Calculations on Br₅FrK₄ (space group Immm) with r2SCAN+rVV10 shifted to the HSE06 gap yield a direct absorption edge (α = 1 μm⁻¹) of 5.41 eV, a theoretical optical absorption onset relative to Eg of 0.17 eV, a direct absorption edge (α = 10 μm⁻¹) of 6.28 eV, a linear absorption coefficient (direct transitions, 589 nm) of 0.00 per μm and a η_max of an ideal 0.5 μm thick solar cell (direct transitions only) of 0.0 %.
With r2SCAN+rVV10 shifted to the HSE06 gap, we obtain for Cl₈NpSn₂Tl (space group P1̄) a direct absorption edge (α = 1 μm⁻¹) of 3.81 eV, a theoretical optical absorption onset relative to Eg of 0.53 eV, a direct absorption edge (α = 10 μm⁻¹) of 5.01 eV, a linear absorption coefficient (direct transitions, 589 nm) of 0.00 per μm and a η_max of an ideal 0.5 μm thick solar cell (direct transitions only) of 0.9 %.